First-principles data

## low-cristobalite SiO2 (101) facet terminated by single silanols at 4.9/nm², Te atom (in C5H14OSbSiTe; bonded to Si and Sb) of the adsorbed product of the step O-Sb(OEt)2* + Te(SiMe3)2 → O-Sb(OEt)(Te(SiMe3))* + SiMe3(OEt) (earlier: Sb(OEt)3 binds at O-H and loses OEt as EtOH), adsorbed at a surface density of 0.61 × 10¹⁴ per cm²
r2SCAN ΔSCF on r2SCAN+rVV10 geometries results
remark: not checked against measurements; the product may have lower forms; less sure, as electrons probably drifted into a level that the hole pulls down
core-level Te 3d5/2 binding-energy shift (relative to Te bonded to 2 Si in gaseous Te(SiMe3)2): 0.11 eV
final-state (screening) part of the Te 3d5/2 shift (relative to Te bonded to 2 Si in gaseous Te(SiMe3)2): -0.80 eV

## MgZnO2 (Pmc21), Ge on Zn's site, an ordered alloy
r2SCAN results
number of unpaired electrons (q = +2): 0.0
number of unpaired electrons (q = +1): 1
number of unpaired electrons (q = 0): 0.0

## pristine In0.5Ga0.5As(110), etch step *Ga + *AsH2 + HCl(g) → *Ga-Cl + AsH3(g) (HCl turning AsH2 into AsH3, with its Cl going to Ga; once the site has reacted with 2 HCl), computational cell spanning 1.46 nm² in the surface plane
HSE06-D3(BJ)//r2SCAN+rVV10 results
remark: not checked against measurements; a barrierless path may exist; a lower path may exist; the alloy is an ordered stand-in
ΔE‡ relative to the adsorbed reactants: 0.89 eV
ΔETS vs. isolated reactants: 0.29 eV
reverse activation energy relative to the adsorbed products: 0.35 eV

## Mo5Si3 (I4/mcm), W5Si3-type structure, in tension along [100], other stresses relaxed
r2SCAN results
strain energy at 15% tensile strain: 210.3 meV atom⁻¹
strain energy at 17.5% tensile strain: 261.1 meV atom⁻¹
strain energy at 20% tensile strain: 311.8 meV atom⁻¹
strain energy at 22.5% tensile strain: 361.3 meV atom⁻¹

## Al1 F3, F knock-on, α-AlF3 structure, struck atom bonded to 2 Al, 176-atom cell, T = 0 K, recoil about 3° from one bond vector, aimed at that neighbour, 3° off the nearest bond vector, 124° to the c axis, passing 0.1 Å from the Al atom 1.8 Å ahead, one 56.3 eV recoil run
r2SCAN molecular dynamics results
remark: the pseudopotentials are a few % off in the closest collision
kinetic energy of the primary knock-on atom at 342.76 fs: 0.17 eV

## silicon-rich hydrogenated amorphous silicon nitride (SiN:H) with 13% H (modelled as Si52N56H16), reaction Si-Si + H2 → Si-H + H-Si of one molecule with one Si-Si bond, at one 2.6 Å bond picked for a low transition state, with the attacked Si bonded to 2 N and 2 Si, and the leaving Si to 1 N and 3 Si at angles of 109°, 112° and 126° to the bond, before the molecule comes
r2SCAN+rVV10 results
remark: the glass is a bond-switching model
atoms-in-molecules (AIM) charge on the Si undergoing attack: 1.58 e
Bader charge on the leaving Si atom: 0.91 e

## atomic Cl adsorbed on Si-terminated tetragonal WSi2(112) precovered with 4.8 Cl per nm², 1.24 nm² of surface per periodic cell
rev-vdW-DF2 results
remark: this method missed its lab check on clean surfaces; the surface itself rearranges
binding energy to the surface (negative if bound): -3.02 eV
change in E_ads with respect to the pristine surface (positive = less strongly bound): 0.80 eV

## cobalt–CH3CH(CH3)NCHCNCH(CH3)CH3 fragment on the Co/Si-terminated CoSi2(110) surface
rev-vdW-DF2 results
remark: this method missed its lab check
reaction energy to form it from solid cobalt and gaseous CH4, NH3 and H2: 5.23 eV

## glassy Ga2O3, reaction Ga-O + H2 → Ga-H + H-O of one molecule with one Ga-O bond, one site chosen for a low-lying TS, d(Ga–O) = 1.79 Å, ∠Ga–O–Ga = 103°, 4 O on the attacked Ga, 2 Ga on the leaving O
transition-state theory on r2SCAN+rVV10 results
remark: not checked against measurements; a learned potential made the glass; other bonds change too; may be several orders of magnitude too high; the search is unsure in glasses with a metal; reducing the cations instead may be far more favourable; no tunnelling or back reaction
intrinsic rate constant at 25 °C with the molecule in place at the bond (log10 of the value in s⁻¹): 5.6

## short-circuited TaN(111)/wz-Al0.86B0.14N(0001)/TaN(111) heterostructure with each electrode terminated by its N plane, 8 cation planes thick, ordered alloy with zigzag chains of the rarer cation, rock-salt TaN strained to fit the film, single domain, at the interface that the polarization points toward
r2SCAN+rVV10 results
remark: not checked against measurements; an electrode reconstructed; an interface reacted
number of contacts per unit area between film Al and electrode N atoms: 10.8 per nm²
smallest interatomic separation between film-side Al and electrode-side N: 1.91 Å
average Al(film)–N(electrode) contact distance: 1.96 Å
number of contacts per unit area between film Al and electrode Ta atoms: 10.8 per nm²
smallest interatomic separation between film-side Al and electrode-side Ta: 3.11 Å
average Al(film)–Ta(electrode) contact distance: 3.19 Å

## Si-P bond hydrolysis of Si(OH)3-PH2 (cluster model of P-doped silicon) in water, direct mechanism in pure water, no adduct, 3 extra explicit H2O, alternative to the lowest-energy path found
ωB97M-V/SMD//B3LYP-D4 results
remark: this method missed its lab check
activation free energy at 25 °C (largest rise from the reactants or any earlier minimum): 112.5 kJ/mol

## hexagonal La2O3, silicon–strontium defect pair (Si(La)–Sr(La)), lowest-energy configuration for each charge state
DD-r2SCAN results
remark: not checked against measurements
lowest principal elastic dipole moment at charge -2 and EF = Ev (positive sign: defect expands the lattice): 1.8 eV
P2 (principal elastic dipole components ordered P1 ≤ P2 ≤ P3, positive = expansive), q = -2, EF = E_VBM: 5.5 eV
largest elastic dipole eigenvalue at charge -2, Fermi energy at the valence-band maximum (positive if the lattice expands): 11.5 eV

## Rh (Fm-3m), molybdenum impurity atom on the (111) facet, unreconstructed stepped (332) surface, 12.3 Å wide terraces, close-packed B steps with triangular microfacets, one first-layer Rh at the terrace center replaced by Mo every 8.0 Å parallel to the step
RPBE on rescaled PBEsol geometries results
magnetic moment on the Mo atom: 0.0 Bohr magnetons

## an antiparallel bilayer of Bi2Te3 in AbCaB CbAcB stacking, sites lettered from the bottom, anions in capitals
HSE06-D3(BJ) on r2SCAN+rVV10 geometries results
remark: not checked against measurements
potential step ΔV (upper minus lower vacuum): 45.2 mV

## Al1 Ga1 Sb2 (P-4m2), chromium interstitial (Cr(i)), alloy with ordered site occupancies
HSE06 results
remark: a lower state may be missing; a further charge may be stable; this method missed its lab check
highest stable charge state: 1 e
lowest stable charge state q: 0.00 e

## Y diffusion along the Rh(111)/Ti-terminated TiN(111) coincidence interface, surface cell ratio 16:13, misorientation 13.9°, ε1 = -0.4% and ε2 = -0.4% in TiN
RPBE results
remark: the same calculation in r2SCAN missed its lab check; an idealized interface
migration barrier of the Y_Rh–V_Rh complex in the [-101] direction: 1.71 eV
migration barrier of the Y_Rh–V_Rh complex in the [1-21] direction: 1.71 eV